Relaxed structures from a DFT study of these cases:
- solid Sr(hmds)2(tmeda); molecular crystal
- gaseous Sr(hmds)2(tmeda)

They can include metastable forms, forms that only their symmetry keeps from distorting, and reference structures, such as a clean host or a free molecule. Many lattices were held, and may come from another functional.

The crystal (SrSi4C18H52N4), relaxed in rev-vdW-DF2 with the lattice free:
{"group": "C2/c", "cell": {"a": 8.532, "b": 17.388, "c": 20.363, "beta": 101.81}, "sites": [["C", "8f", 0.0148, 0.0707, 0.1327], ["C", "8f", 0.0633, 0.2891, 0.6192], ["C", "8f", 0.0829, 0.1332, 0.2416], ["C", "8f", 0.117, 0.4474, 0.1361], ["C", "8f", 0.1244, 0.2878, 0.0768], ["C", "8f", 0.1557, 0.1481, 0.5473], ["C", "8f", 0.2164, 0.4336, 0.8033], ["C", "8f", 0.2356, 0.3351, 0.3017], ["C", "8f", 0.2387, 0.4263, 0.0085], ["H", "8f", 0.0036, 0.4531, 0.3959], ["H", "8f", 0.0068, 0.2962, 0.0432], ["H", "8f", 0.0379, 0.1248, 0.1076], ["H", "8f", 0.0415, 0.3061, 0.9194], ["H", "8f", 0.042, 0.0214, 0.1032], ["H", "8f", 0.0474, 0.3134, 0.6675], ["H", "8f", 0.0603, 0.1565, 0.5025], ["H", "8f", 0.0974, 0.1875, 0.2147], ["H", "8f", 0.1005, 0.4253, 0.1851], ["H", "8f", 0.1038, 0.2631, 0.1243], ["H", "8f", 0.1136, 0.0683, 0.3663], ["H", "8f", 0.1147, 0.4392, 0.9825], ["H", "8f", 0.1298, 0.3033, 0.3106], ["H", "8f", 0.1411, 0.4399, 0.7528], ["H", "8f", 0.1666, 0.4938, 0.6432], ["H", "8f", 0.1696, 0.3163, 0.6057], ["H", "8f", 0.1762, 0.1339, 0.2878], ["H", "8f", 0.1832, 0.3796, 0.8259], ["H", "8f", 0.1879, 0.0865, 0.55], ["H", "8f", 0.1908, 0.2447, 0.0535], ["H", "8f", 0.1921, 0.4818, 0.8348], ["H", "8f", 0.1931, 0.0194, 0.9862], ["H", "8f", 0.1972, 0.3959, 0.2959], ["H", "8f", 0.2083, 0.1118, 0.0243], ["H", "8f", 0.2388, 0.3191, 0.4603], ["H", "8f", 0.2408, 0.1854, 0.7469], ["N", "8f", 0.0727, 0.1318, 0.8578], ["N", "8f", 0.1135, 0.0663, 0.2012], ["Si", "8f", 0.0872, 0.1807, 0.6256], ["Si", "8f", 0.2421, 0.3805, 0.0934], ["Sr", "4e", 0, 0.0645, 0.75]]}

A free molecule (18 C, 52 H, 4 N, 4 Si and 1 Sr atoms), relaxed in rev-vdW-DF2:
79
pbc="F F F"
H 3.289 -2.769 2.347
H 1.493 -2.805 2.366
H 2.363 -1.28 2.702
H 4.44 -1.513 0.59
H 3.493 -0.709 -0.701
H 3.421 -0.065 0.945
H -0.27 -4.134 -2.278
H -1.335 -2.76 -1.79
H -0.332 -3.571 -0.578
H 0.774 -2.732 -3.991
H 1.399 -1.11 -3.536
H -0.359 -1.433 -3.513
H 3.32 -3.59 -0.063
H 1.591 -3.767 0.285
H 2.798 -2.174 -2.061
H 2.157 -3.824 -2.153
H -0.689 -3.053 1.51
H -1.786 -3.314 2.872
H -0.866 -1.802 2.779
H -4.922 -0.615 2.046
H -3.511 -0.153 3.021
H -4.288 -1.739 3.269
H -4.682 -2.833 -0.133
H -4.15 -3.911 1.178
H -3.173 -3.753 -0.302
H 2.58 0.493 -2.276
H 2.813 1.923 -3.288
H 1.165 1.396 -2.9
H 1.64 5.058 -0.718
H 0.49 4.242 -1.799
H 2.115 4.681 -2.39
H 4.528 1.919 -0.246
H 4.154 3.549 0.347
H 4.596 3.307 -1.359
H -4.837 1.375 0.528
H -4.419 2.528 -0.762
H -3.353 2.343 0.655
H -3.694 -1.177 -2.748
H -4.624 0.339 -2.885
H -5.054 -0.866 -1.649
H -1.138 0.648 -2.637
H -1.005 1.941 -1.394
H -2.206 2.048 -2.682
H 0.224 4.871 1.339
H -0.609 4.279 2.796
H -1.179 3.792 1.179
H 2.909 3.771 2.518
H 3.034 2.07 3.015
H 2.011 3.198 3.942
H 0.505 0.209 2.893
H -1.042 0.832 2.223
H -0.393 1.47 3.733
N -2.214 -0.643 0.089
N 1.294 1.889 0.283
C 2.37 -2.199 2.097
C 3.486 -0.993 0.36
C -0.36 -3.24 -1.625
C 0.633 -1.865 -3.312
C 2.335 -3.078 -0.145
C 2.044 -2.85 -1.627
C -1.412 -2.546 2.174
C -3.997 -0.998 2.506
C -3.798 -3.195 0.416
C 2.183 1.502 -2.486
C 1.554 4.305 -1.518
C 4.038 2.87 -0.513
C -3.999 1.796 -0.051
C -4.207 -0.39 -2.169
C -1.716 1.339 -1.993
C -0.279 3.996 1.783
C 2.337 2.921 2.926
C -0.101 1.121 2.729
N 2.326 -1.848 0.669
N 0.715 -2.27 -1.9
Si -2.85 -1.755 1.205
Si 2.209 2.624 -0.945
Si -3.029 0.438 -0.94
Si 0.865 2.491 1.815
Sr 0.189 -0.256 -0.076

A free molecule (18 C, 52 H, 4 N, 4 Si and 1 Sr atoms), relaxed in rev-vdW-DF2:
79
pbc="F F F"
H -1.332 4.002 -2.48
H -0.573 3.813 -0.863
H -2.074 2.927 -1.257
H -2.034 1.045 -2.718
H -1.354 2.098 -4.018
H -0.551 0.564 -3.555
H 4.147 1.824 -1.38
H 3.441 0.905 0.004
H 2.674 2.404 -0.54
H 2.505 -1.099 -2.886
H 3.416 -1.058 -1.349
H 4.047 -0.183 -2.776
H 0.798 3.195 -3.618
H 1.388 3.324 -1.951
H 1.544 0.807 -3.722
H 2.858 1.968 -3.458
H 1.076 3.224 0.706
H 0.782 4.129 2.196
H -0.456 3.005 1.607
H 1.06 1.121 5.147
H -0.48 1.536 4.363
H 0.636 2.827 4.883
H 3.764 1.548 3.65
H 3.292 3.259 3.528
H 3.783 2.36 2.072
H -0.046 -3.17 -3.512
H 0.691 -2.688 -1.975
H 0.187 -1.451 -3.17
H -1.45 -4.352 -0.424
H -1.993 -4.877 -2.04
H -3.163 -4.218 -0.874
H -2.879 -1.131 -3.842
H -4.081 -2.118 -2.987
H -2.94 -2.89 -4.112
H -0.539 -1.826 3.611
H 0.705 -1.341 4.783
H 0.732 -2.981 4.089
H 4.107 -1.239 2.143
H 3.626 -2.615 3.171
H 3.669 -0.969 3.843
H 1.924 -2.255 0.103
H 0.229 -2.494 0.655
H 1.529 -3.514 1.272
H -3.97 -2.952 1.117
H -4.245 -1.71 2.362
H -2.623 -2.419 2.145
H -5.433 0.184 0.273
H -5.174 -1.011 -1.019
H -4.526 0.632 -1.195
H -2.295 1.66 0.746
H -1.577 0.559 1.97
H -3.261 1.07 2.095
N 1.249 0.285 1.919
N -1.853 -1.149 -0.736
C -1.116 3.286 -1.659
C -1.107 1.428 -3.167
C 3.205 1.506 -0.885
C 3.123 -0.47 -2.231
C 0.962 2.617 -2.681
C 1.964 1.505 -2.981
C 0.633 3.147 1.715
C 0.583 1.819 4.44
C 3.23 2.28 3.023
C -0.088 -2.417 -2.708
C -2.134 -4.115 -1.255
C -3.039 -2.103 -3.346
C 0.531 -1.92 3.861
C 3.418 -1.556 2.944
C 1.288 -2.478 0.981
C -3.524 -2.073 1.611
C -4.703 -0.18 -0.47
C -2.485 0.767 1.372
N -0.326 2.14 -2.14
N 2.364 0.715 -1.801
Si 1.429 1.757 2.748
Si -1.822 -2.37 -1.917
Si 1.612 -1.293 2.442
Si -3.089 -0.73 0.354
Sr 0.137 0.175 -0.249
